| Crystal | Symmetry | System | Theory | Remark | Result |
|---|---|---|---|---|---|
| regular Hf-O bond near the interface of monoclinic HfO2(001) on amorphous SiO2 | - | 0.3 Å into the monoclinic HfO2 from interface 1, total charge 0, reaction: Hf-O + HF → Hf-F + H-O | RPBE | one path at one site in one model; the bonds that change differ from those named; not checked against measurements | relative energy of the initial state (zero: separated neutral site and HF gas molecule) 0.14 eV; transition-state energy relative to the isolated neutral site and gas-phase HF 0.44 eV; final-state energy on the reaction path, measured from the unreacted neutral site and isolated HF 0.18 eV |
| substitutional N2 on the Te site in a freestanding 2H-MoTe2 monolayer | - | - | HSE | such sites, shapes and spins missed their lab check | total spin magnetisation (q = +2) 0.0 μ_B; total spin magnetisation (q = +1) 1 μ_B |
| MoOI3 adsorbed on Si-terminated t-MoSi2(112) | - | - | detailed balance with unit sticking on r2SCAN+rVV10//rev-vdW-DF2 | the same calculation in rev-vdW-DF2 missed its lab check on binding energies; some starts fell apart, so it may be short-lived | log10 of the desorption rate constant in s⁻¹ at 200 °C -26.4; log10 of the desorption rate constant in s⁻¹ at 300 °C -18.5; log10 of the desorption rate constant in s⁻¹ at 400 °C -12.9 |
| rutile TiO2 with 1 Mg for Ti and 1 O vacancy in 8 formula units | - | lowest arrangement found, stress-free, space group Cm | DFT-LDA | not checked against measurements | theoretical band gap 2.2 eV |
| tetragonal TiAlN2 | I41/amd, no. 141 | F interstitial (F_i), most stable site, F takes a site of N and pushes that atom out, F next to 2 Al and 3 Ti and 1 N, host N displaced off the lattice sites, F taken from HF with release of H2 | RPBE on rescaled r2SCAN geometries | not checked against measurements | E_sol (no ZPE) 4.65 eV; ZPE-corrected solution energy (ZPE from r2SCAN) 4.60 eV |
| CH3NC(CH3)NCH2 adsorbed on Rh(111) | - | - | optB88-vdW//rev-vdW-DF2 | the same calculation in rev-vdW-DF2 missed its lab check | E_ads (negative if bound) -3.00 eV; formation energy referenced to gas-phase CH4, NH3 and H2 3.03 eV |
| amorphous In-Ga-Zn oxide (In:Ga:Zn = 2:2:1) | - | O atom (of a hydroxyl; neighbours Ga at 1.92 Å (which has 5 O), In at 2.29 Å (6 O), In at 2.43 Å (5 O); H at 1.004 Å; 1.0 Å from the defect) at interstitial H (charge -1; as a hydroxyl; nearest metals Ga at 2.4 Å, Zn at 2.6 Å, Zn at 2.6 Å, In at 2.8 Å and Ga at 2.9 Å) | HSE06 on r2SCAN geometries | such values missed their lab check; a learned potential made the glass; it may ionize in a larger cell; metals trap two of the electrons, and in HSE06 such forms are almost never as stable as charge +1; the sign means little, as η is near 1 | ¹⁷O quadrupole coupling C_Q (eQV_zz/h) -4.05 MHz; asymmetry parameter of the nuclear quadrupole interaction 0.97 |
| β-Si3N4(0001) with surface group densities of 6.0 nm⁻² (OH) and 6.0 nm⁻² (NH) | - | HfI4 adsorbed, A = 1.50 nm² per cell | transition-state theory on optB88-vdW//r2SCAN+rVV10 | not checked against measurements; includes a surface proton's move; the slab has a lower form | Arrhenius activation energy for molecular desorption (250 °C) 1.46 eV; log10 of the rate coefficient for molecular desorption in s⁻¹ at 150 °C 0.9; log10 of the rate coefficient for molecular desorption in s⁻¹ at 250 °C 4.3; log10 of the rate coefficient for molecular desorption in s⁻¹ at 350 °C 6.5; log10 of the rate coefficient for molecular desorption in s⁻¹ at 450 °C 8.1 |
| tetragonal WSi2 | I4/mmm, no. 139 | Mg diffusing interstitially | optB86b-vdW on r2SCAN geometries | not checked against measurements; may not be converged with the cell's size | solution energy at the highest saddle point, relative to bulk Mg 8.80 eV |
| midpoint of the 1/6[11-2](111) slip path in a random fcc Al0.917Zn0.083 alloy | - | no segregation | PBEsol on r2SCAN geometries | not checked against measurements | generalised stacking-fault energy (GSFE) 161 mJ/m² |
| low-density amorphous structure of InGaZnO4 at 5.53 grams per cubic centimetre | - | Ga atom (bonded to 4 O; 3.48 Å from the defect) at an O vacancy holding one H (charge +1; as H on metal; the missing O was bonded to 2 In and 1 Ga; nearest metals Ga at 2.0 Å, In at 2.1 Å, In at 2.7 Å, Ga at 3.0 Å and Zn at 3.3 Å) | HSE06 on r2SCAN geometries | such values missed their lab check; a learned potential made the glass | gallium-71 quadrupolar coupling C_Q 22.7 MHz |
| amorphous In-Ga-Zn-O (In:Ga:Zn = 3:1:2) | - | O atom (neighbours Zn at 1.96 Å (which has 4 O), In at 2.04 Å (5 O), In at 2.10 Å (6 O); 2.44 Å from the defect) at interstitial H (charge 0; as H on metal; nearest metals Zn at 1.7 Å, In at 2.6 Å, In at 2.7 Å, Zn at 3.0 Å and Ga at 3.0 Å) | HSE06 on r2SCAN geometries | a learned potential made the glass; the structure isn't a minimum in HSE06; this form is never the stable one in HSE06 | Fermi contact coupling A_iso of ¹⁷O -53.0 MHz; smallest-magnitude principal value of the ¹⁷O hyperfine tensor -38.0 MHz; ¹⁷O hyperfine coupling Ayy (intermediate-magnitude principal value) -38.3 MHz; ¹⁷O hyperfine principal value (largest in magnitude) -82.7 MHz |
| Hf-substituted wurtzite Al0.75Sc0.25N (cation-site fraction 6.25%) with compensating cation vacancies (cation-site fraction 2.08%) | - | (0001) film, equibiaxial strain -1%, one SQS realization (Al32Sc12Hf3N48), single polarization domain | r2SCAN+rVV10 | not checked against measurements | elastic tensor component C11 314 GPa; elastic tensor component C12 162 GPa; elastic tensor component C13 129 GPa; elastic tensor component C33 233 GPa; elastic tensor component C44 100 GPa |
| CH3C(CH)NC* + O* -> CH3C(C)NC* + OH* on Ni (111) | - | - | RPBE//rev-vdW-DF2 | - | activation barrier from reactants adsorbed at infinite separation 1.22 eV |
| gas-phase dissociative electron attachment e⁻ + thd → (CH3)3CCCHC(O)C(CH3)3 + O⁻ | - | parent molecule: the neutral radical of the 2,2,6,6-tetramethyl-3,5-heptanedionato ligand | PBE0-D3(BJ)//ωB97X-D3(BJ) | not checked against measurements | 0 K thermochemical threshold energy 3.95 eV |
| bare Mo(110) | - | bis(tert-butylimido)bis(dimethylamido)molybdenum adsorbed on a full inhibitor layer of (dimethylamino)trimethylsilane (bound by SiMe3(NMe2) → SiC5H14N* + ½ H2; 2.0 per nm²), 1.54 nm² cell | transition-state theory on rev-vdW-DF2//r2SCAN+rVV10 | not checked against measurements; the inhibitors move aside, over an unknown barrier; with estimated vibrations | Arrhenius activation energy for molecular desorption (250 °C) 0.96 eV; log10 of the rate coefficient for molecular desorption in s⁻¹ at 150 °C 8.2; log10 of the rate coefficient for molecular desorption in s⁻¹ at 250 °C 10.4; log10 of the rate coefficient for molecular desorption in s⁻¹ at 350 °C 11.9 |